DFT results

Compound, Space group, System, Theory, Remark, Result
Tb3Co11B4, P6/mmm, "(10-10) surface, top layer CoB2, then 6 Co", r²SCAN, -, electron work function 5.16 eV
orthorhombic magnesium orthogermanate, Pnma, "Mg-site Sm, site 4c at 0.22 0.25 0.49, in the growth that favours it most", r²SCAN with HSE06 band edges, -, defect formation energy of the +1 charge state for EF at the valence band edge -2.23 eV; defect formation energy of the -1 charge state for EF at the valence band edge 7.56 eV
cobalt phosphoselenide, Pbca, "(1 0 0) surface, top layer PSe, then Co", r²SCAN, -, perpendicular relaxation of the outermost selenium atoms away from the slab's central plane 0.06 Å; perpendicular relaxation of the outermost phosphorus atoms away from the slab's central plane -0.19 Å
CmOAt, P4/nmm, -, r²SCAN+rVV10, -, exfoliation energy (E_exf) 17.7 meV/Å^2; E_exfol/atom 48 meV per atom; ionisation energy I of the free-standing layer 5.88 eV
ordered Sr0.25Ca0.75Mg2, R3m, "(01-12) surface, top layer SrCa, then 2 Mg", r²SCAN, -, electron work function 2.91 eV
Rb2NaAl6F21, C2, "Si_Al defect, site 4c at 0.19 0.22 0.31", DD-RSH-CAM, "By its imaginary polar vibration the perfect crystal would distort at 0 K, and these numbers are for the undistorted form", (+/-) transition level above the valence band 11.82 eV; (+/-) transition level below the conduction band 2.76 eV
rutile SnO2, P42/mnm, Nb on Sn's site next to a vacancy of Sn, PBE0, the host may rearrange around Nb_Sn–v_Sn(0); Nb_Sn–v_Sn can rearrange into a lower defect, (0/2-) transition level above the valence band 2.30 eV
CuIn0.5Rh0.5O2, R-3m, random alloy, HSE, -, theoretical bandgap energy 2.47 eV
BiInO3, Pnma, "(100) surface, ending in 2 O over BiO", r²SCAN, -, perpendicular relaxation of the outermost oxygen atoms away from the slab's central plane -0.18 Å
BaYFe2O5, P4/mmm, "(1 0 2) surface, top layer half a layer of O, then O and O, from the bulk band edges", HSE, -, VBM depth below vacuum 4.19 eV
ZrMnSi2, Immm, "(0 0 1) surface, top layer 2 Zr, then ZrSi2", r²SCAN, -, electron work function 3.21 eV
Ti3InN, Cmmm, "(1 0 0) surface, top layer TiIn, then Ti", r²SCAN, -, electron work function 3.91 eV
MoZn6, Fm-3m, "(1 1 1) surface, top layer 3 Zn, then MoZn3 and, on the other side, top layer MoZn3, then 3 Zn", r²SCAN, -, γ_avg 1.27 J/m2; azimuthally averaged mean surface stress (tensile > 0) 0.9 N/m
pyrochlore indium germanate, -, "(1 1 0) surface, top layer half a layer of O, then half a layer of InGe, half a layer of O and InGeO3", r²SCAN, -, surface energy per unit area 1.27 J/m2
Na14Mg2Te9, P-3, "H_i defect, in the growth that favours it most", r²SCAN+rVV10 with HSE06 band edges, -, midgap formation energy 1.99 eV
cristobalite-type boron arsenate, I-4, N_O defect, r²SCAN with HSE06 band edges, further charges may be stable, zero-phonon line energy E_ZPL for capture of a hole by the defect with charge -1 3.61 eV; Franck–Condon shift for hole capture at charge -1 1.08 eV; mean phonon energy ħω for hole capture at q = -1 101 meV; lower bound on the HR factor for hole capture at charge -1 10.7; classical energy barrier for hole capture by multiphonon emission at charge -1 1.48 eV; photoluminescence peak energy for radiative recombination of a valence-band hole with the defect in charge state -1 2.53 eV